Calculations on Cu2InAlTe4 in I-42m with DFT-PBEsol yield a lowest optical phonon at the zone centre (negative if imaginary) of 48.38 cm⁻¹, a mean lattice thermal conductivity at 300 K of 9.367 W/(m K), a lattice thermal conductivity across the c axis at 300 K of 9.846 W/(m K), a lattice thermal conductivity along the c axis at 300 K of 8.408 W/(m K) and a mean lattice thermal conductivity at 300 K with a single isotope of each element of 9.531 W/(m K).
Calculations on BaAgGa3 in I4mm with PET-OMAD-S (machine-learned potential) yield a lowest optical phonon at the zone centre (negative if imaginary) of 63.41 cm⁻¹.
Calculations on MoNi4 in I4/m with SevenNet-0 (machine-learned potential) yield a lowest optical phonon at the zone centre (negative if imaginary) of 162.2 cm⁻¹.
Calculations on NbPtCu4 in F-43m, No. 216 ((110) biaxial strain, ε = +1.6%) with MACE-MPA-0 (machine-learned potential) yield a lowest optical phonon at the zone centre (negative if imaginary) of 77.96 cm⁻¹.
Calculations on ordered Ga0.8Al0.2As in I-4, No. 82 with DFT (r2SCAN) yield a lowest optical phonon at the zone centre (negative if imaginary) of 95.09 cm⁻¹, a mean lattice thermal conductivity at 300 K of 32.79 W/(m K), a lattice thermal conductivity across the c axis at 300 K of 32.62 W/(m K), a lattice thermal conductivity along the c axis at 300 K of 33.13 W/(m K) and a mean lattice thermal conductivity at 300 K with a single isotope of each element of 33.28 W/(m K).
Calculations on CsTaOBrCl3 in P1, No. 1 with DFT-PBEsol yield a lowest optical phonon at the zone centre (negative if imaginary) of 38.02 cm⁻¹, a mean electronic relative permittivity of 3.484 and a long-wavelength refractive index (mean over directions) of 1.867.
Calculations on NSe2O in P-1, No. 2 (0.5 GPa) with PET-OMat-S+D3(BJ) (machine-learned potential) yield a lowest optical phonon at the zone centre (negative if imaginary) of 37.13 cm⁻¹.
With DFT (LDA), we obtain for ScAgTe2 in P-421m, No. 113 a lowest optical phonon at the zone centre (negative if imaginary) of 44.60 cm⁻¹.
With DFT (r2SCAN), we obtain for Pb3MgGeTe5 in R3m, No. 160 (lattice fixed to that of Pb3MgSnTe5) a lowest optical phonon at the zone centre (negative if imaginary) of -48.03 cm⁻¹.
With DFT-PBEsol, we obtain for gamma-magnesium orthosilicate a lowest optical phonon at the zone centre (negative if imaginary) of 201.7 cm⁻¹, a mean lattice thermal conductivity at 300 K of 31.79 W/(m K) and a mean lattice thermal conductivity at 300 K with a single isotope of each element of 32.74 W/(m K). When Mg2SiO4 (forsterite, Pnma) is measured, the thermal conductivity is 5.15 W/(m K) (295 K).
With DFT (r2SCAN), we obtain for orthorhombic cesium lead bromide (uniaxial strain ε = +1.6% along [001]) a lowest optical phonon at the zone centre (negative if imaginary) of 18.51 cm⁻¹, a mean electronic relative permittivity of 3.612 and a long-wavelength refractive index (mean over directions) of 1.901.
With DFT-PBEsol, we obtain for ordered Mg0.5Hg0.5Te in P-4m2, No. 115 ((001) biaxial strain, ε = -0.5%) a lowest optical phonon at the zone centre (negative if imaginary) of 28.58 cm⁻¹.
Calculations on CFC-13 in Cmc21, No. 36 with r2SCAN+D3(BJ) yield a lowest optical phonon at the zone centre (negative if imaginary) of 27.34 cm⁻¹.
With DFT (r2SCAN), we obtain for Mg3Pd6Ag2Au in C2/m, No. 12 ((001)-plane biaxial strain: +1.6%, cell clamped out of plane) a lowest optical phonon at the zone centre (negative if imaginary) of 49.77 cm⁻¹.
Calculations on Rb3Al2GaBi3H3 in R3, No. 146 (uniaxial strain ε = +1% along [1-100]) with DFT (r2SCAN) yield a lowest optical phonon at the zone centre (negative if imaginary) of 46.93 cm⁻¹.
Calculations on Ba3Mg3Sb2AsH3 in R3, No. 146 with MACE-MPA-0 (machine-learned potential) yield a lowest optical phonon at the zone centre (negative if imaginary) of 64.43 cm⁻¹.
Calculations on TiV2Ru in F-43m, No. 216 (3 GPa) with hybrid DFT (HSE06) yield a lowest optical phonon at the zone centre (negative if imaginary) of 217.3 cm⁻¹.
With DFT (r2SCAN), we obtain for ordered Cd0.2Zn0.8O in R3m, No. 160 a lowest optical phonon at the zone centre (negative if imaginary) of 36.65 cm⁻¹.
Calculations on KNa2PO3S in Cm, No. 8 ((001) biaxial strain, ε = -0.5%) with DFT (r2SCAN) yield a lowest optical phonon at the zone centre (negative if imaginary) of 88.88 cm⁻¹, a mean electronic relative permittivity of 2.650 and a long-wavelength refractive index (mean over directions) of 1.628.
Calculations on KAgTiF6 in P312, No. 149 (lattice fixed to that of KAgZrF6) with DFT-PBEsol yield a lowest optical phonon at the zone centre (negative if imaginary) of 35.96 cm⁻¹, a mean electronic relative permittivity of 2.245, a long-wavelength refractive index (mean over directions) of 1.498 and a birefringence (extraordinary less ordinary index) of -0.128.
With hybrid DFT (HSE06), we obtain for RhP in P63/mmc a lowest optical phonon at the zone centre (negative if imaginary) of 44.29 cm⁻¹.
Calculations on chalcopyrite zinc tin arsenide ((001)-plane biaxial strain: +1%, cell clamped out of plane) with DFT-PBEsol yield a lowest optical phonon at the zone centre (negative if imaginary) of 61.22 cm⁻¹.
With PET-OMat-S (machine-learned potential), we obtain for antiperovskite Ti3InN ((001) biaxial strain, ε = -2%) a lowest optical phonon at the zone centre (negative if imaginary) of 158.6 cm⁻¹.
With DFT-PBEsol, we obtain for LaCuSb2 in P4/nmm, No. 129 a lowest optical phonon at the zone centre (negative if imaginary) of 35.84 cm⁻¹.